DFT results

crystal  symmetry  case  method  remark  result
tetragonal CuAgCs₂Br₆  I4/mmm, no. 139  +3% equibiaxial strain in (001)  PBEsol  doubtful: the gap is so narrow that the bands may be crossed or inverted  computed direct gap Eg,dir 0.115 eV
CsKH2I4  I422  -  PET-MAD-S 1.6 (machine-learned potential)  -  bulk modulus K 10 GPa
orthorhombic Ni₃Zr₂  Cmce, no. 64  -  HSE06  -  mean density of states in a window of roughly ±0.2 eV centred on EF 0.770 states/eV per atom
triclinic C₃₄H₄₄  P1̄, no. 2  at 1.5 GPa  r2SCAN+D3(BJ)  doubtful  me* 3.21 m_e
SrPbSn2O6  I-42m  +3% biaxial strain in the (100) plane  PBEsol  -  absorption edge at α = 10 μm⁻¹ 3.016 eV; reflectance (589 nm) 21.06 %; refractive index at 589 nm 2.694; imaginary refractive index (589 nm) 0.063; refractive index at 193 nm 1.988; imaginary refractive index (193 nm) 1.236
rhombohedral RuBaF₆  R3̄m, no. 166  -  r2SCAN  -  highest spin moment of any atom 1.628 Bohr magnetons
MnFe2MgN  P4/mmm  -1% biaxial strain in the (001) plane  PBEsol+DMFT  -  maximum long-time d-shell magnetic moment in the paramagnetic phase 1.995 Bohr magnetons; largest unscreened (instantaneous) d-shell local moment 2.628 Bohr magnetons
CoFeAl  I4mm  -  PBEsol  -  calculated density 6.889 g/cm³; average nearest-neighbor distance 2.419 angstrom; lattice constant a 2.793 angstrom; lattice parameter c 8.758 angstrom; ⟨dNN⟩ (Co site, 12-fold coordination) 2.552 angstrom
hexagonal In₂Pu  P6/mmm, no. 191  -  PBEsol  not the ground state; without LO-TO splitting  highest optical phonon frequency at Γ 150 cm-1
monoclinic Mo₈W₂Nb  C2/m, no. 12  -1.6% equibiaxial strain in (010)  PBEsol  -  V/N 15.2 Å^3/atom
cubic Pb₂TiCaO₆  F4̄3m, no. 216  with the lattice vectors of SrTiPb₂O₆  EV93  doubtful  orientationally averaged effective hole mass (harmonic average) 1.461 m_e
tetragonal AuFeY₂  P4/mmm, no. 123  -1.5% equibiaxial strain in (001)  PBEsol+DMFT  -  maximum long-time d-shell magnetic moment in the paramagnetic phase 0.676 Bohr magnetons; largest unscreened (instantaneous) d-shell local moment 1.846 Bohr magnetons; QP mass enhancement 1.559